Computed values

formula; space group; case; method; remark; result
Cu; No. 225; cleavage along a (111) plane doped with Se at Cu sites, selenium sheet concentration 4.52/nm², equivalent to 1 in every 4 primitive planar cells, neutral supercell, split at an interlayer distance of 2.06 Å and then relaxed, Se on the exposed face; DFT (r2SCAN); -; "Bader charge of Se -0.55 e; shortest Se-Cu distance 2.549 Å; height of Se above the outermost host atom 0.76 Å"
InN; No. 186; N-site Se at an IDB* on the (10-10) plane, defect charge of +1; DFT (r2SCAN); -; "Bader charge of Se (on the site nearest the fault plane) -0.97 e; distance from Se to its nearest atom (on the site nearest the fault plane) 2.536 Å; Bader charge of Se (far from the fault) -0.95 e; distance from Se to its nearest atom (far from the fault) 2.558 Å"
Ir; Fm-3m; Se on Ir's site at the intrinsic stacking fault on (111); DFT (r2SCAN); -; "Bader charge of Se (on the site nearest the fault plane) 0.16 e; distance from Se to its nearest atom (on the site nearest the fault plane) 2.533 Å; Bader charge of Se (far from the fault) 0.14 e; distance from Se to its nearest atom (far from the fault) 2.745 Å; relaxation volume (far from the fault) 3.1 Å³"
Ru(0001)-(2×2) with 0.25 ML of O in hcp sites; -; "Se atom (in HSe; bonded to H, and to 3 Ru of the surface) of reacted H2Se (split into HSe (on Ru) and H (on Ru)), coverage 0.99 × 10¹⁴ cm⁻²"; r2SCAN on r2SCAN+rVV10 geometries; other products may be lower; "Bader charge of Se (ground state) -0.01 e; Bader charge of Se (with the core hole, counting its charge) -0.05 e; adsorbate's gain of Bader electrons with the core hole (which overstates the charge transfer) 0.80"
2H-WSe2; No. 194; tungsten–selenium divacancy (V_W–V_Se), 2H polytype, at the measured lattice, charge 0, atom: Se with 3 W at 2.45 to 2.56 Å, 3.2 Å from the defect; DFT (r2SCAN); -; "Bader charge of Se (ground state) -0.52 e; change in the Bader charge of Se (from the perfect crystal) 0.02 e"
clean α-Al2O3(0001); -; "Se atom (in HSe; bonded to H, and to Al of the surface) of reacted H2Se (split into HSe (on Al) and H (on O)), coverage 0.73 × 10¹⁴ cm⁻²"; r2SCAN on r2SCAN+rVV10 geometries; other products may be lower; "Bader charge of Se (ground state) -0.68 e; Bader charge of Se (with the core hole, counting its charge) -0.19 e; adsorbate's gain of Bader electrons with the core hole (which overstates the charge transfer) 0.16"